Computed values

Q: What does RPBE on rescaled rev-vdW-DF2 geometries give for subsurface interstitial H under the Mo(110) surface (1.8 H atoms/nm², most stable site 2.15 to 4.3 Å deep)?
A: The E_abs = E(host + H) − E(host) − ½ E(H₂, gas) is 0.73 eV.

Q: What does r²SCAN+rVV10 give for layered perovskite Sr₅Ti₄O₁₃ (Ruddlesden-Popper type) with Ca occupying 4 of the Sr sites in every 2 formula units (lowest arrangement found, stress-free, space group C2221, the ideal Ruddlesden-Popper cell's axes a ≤ b) (remark: this method missed its lab check)?
A: The soft TO mode frequency for E ∥ a is 71 cm^-1, the b-axis soft-mode frequency is 71 cm^-1, the c-axis soft-mode frequency is 173 cm^-1, the fraction of the a-axis ionic permittivity due to the soft mode is 0.10, the soft-mode dielectric strength normalised to the sum over all polar phonons (E ∥ b) is 0.10 and the relative weight of the soft mode in the phonon part of the permittivity (E ∥ c) is 0.14.